Computed values

third intermediate in the aqueous cleavage of the Si-N bond of Si(NH2)3-NH2 (a cluster model of silicon nitride) by HF2⁻ with NH4⁺, 3 further explicit waters, etchant at 1 mol/L, its parts already together, associative path; at this point: adduct; B3LYP-D4/C-PCM; silicon–nitrogen separation along the bond to the leaving group 1.973 Å; new-bond length d(Si–F) 1.705 Å; angle subtended at the central atom by the added group and the leaving group 175 °
first intermediate in the aqueous cleavage of the Si-N bond of Si(OH)₃-N(CH₃)SiH₃ (a cluster model of SiCN) by F⁻, 3 further explicit waters, etchant at 1 mol/L, associative path; at this point: adduct; B3LYP-D4/C-PCM; silicon–nitrogen separation along the bond to the leaving group 1.763 Å; new-bond length d(Si–F) 1.743 Å; angle subtended at the central atom by the added group and the leaving group 93 °
fifth intermediate in the aqueous cleavage of the Si-N bond of Si(NH2)2F-N(SiH3)2 (a cluster model of silicon nitride) by water (helped by NH3), 3 further explicit waters, etchant at 1 mol/L, associative path; at this point: adduct; B3LYP-D4/C-PCM; silicon–nitrogen separation along the bond to the leaving group 1.834 Å
second transition state for breaking the Si-N bond between Si(NHSiH₃)(OH)₂ and NHSiH₃ by H₃PO₄ plus H₃O⁺ in water, in a cluster model of silicon nitride, 3 further explicit waters, etchant at 1 mol/L, its parts already together, associative path; at this point: Si-N breaks; B3LYP-D4/C-PCM; silicon–nitrogen separation along the bond to the leaving group 2.568 Å; unsigned wavenumber of the imaginary mode 91 cm^-1
third intermediate in the aqueous cleavage of the Si-N bond of Si(NH2)3-N(SiH3)2 (a cluster model of silicon nitride) by water (helped by acetic acid), 3 further explicit waters, etchant at 1 mol/L, associative path; at this point: adduct; B3LYP-D4/C-PCM; silicon–nitrogen separation along the bond to the leaving group 2.059 Å; new-bond length d(Si–O) 1.668 Å; angle subtended at the central atom by the added group and the leaving group 89 °
fourth intermediate in the aqueous cleavage of the Si-N bond of SiF3-NHSiH3 (a cluster model of silicon nitride) by acid hydrolysis with H3O⁺, 2 further explicit waters, etchant at 1 mol/L, associative path; at this point: adduct; B3LYP-D4/C-PCM; silicon–nitrogen separation along the bond to the leaving group 1.944 Å; new-bond length d(Si–O) 1.668 Å; angle subtended at the central atom by the added group and the leaving group 88 °
third transition state in the aqueous cleavage of the Si-N bond of Si(OSiH3)3-NHSiH3 (a cluster model of silicon oxynitride) by water (helped by NH3), 3 further explicit waters, etchant at 1 mol/L, associative path; at this point: H transfer; B3LYP-D4/C-PCM; silicon–nitrogen separation along the bond to the leaving group 1.831 Å; unsigned wavenumber of the imaginary mode 736 cm^-1
the second transition state in the aqueous cleavage of the Si-N bond of Si(NH2)2(OH)-NH2 (a cluster model of silicon nitride) by H2F3⁻, 3 further explicit waters, etchant at 1 mol/L, associative path; at this point: Si-N breaks; B3LYP-D4/C-PCM; silicon–nitrogen separation along the bond to the leaving group 2.914 Å; unsigned wavenumber of the imaginary mode 75 cm^-1
reactant complex of the gas-phase ligand exchange Ta((CH3)3CN)(N(CH3)2)3 + SiH2Cl2 → TaH((CH3)3CN)(N(CH3)2)2 + SiHCl2N(CH3)2, total electron spin 0; ωB97X-D3(BJ); r_Si–N (bond formed during the reaction) 1.97 Å; Mayer bond order of the new Si–N bond made by the reaction 0.66
second transition state in the aqueous cleavage of the Si-N bond of Si(CH3)2(NH2)-NHSiH3 (a cluster model of SiCN) by HF with H3PO4, 3 further explicit waters, etchant at 1 mol/L, its parts already together, associative path; at this point: H transfer; B3LYP-D4/C-PCM; silicon–nitrogen separation along the bond to the leaving group 1.807 Å; unsigned wavenumber of the imaginary mode 496 cm^-1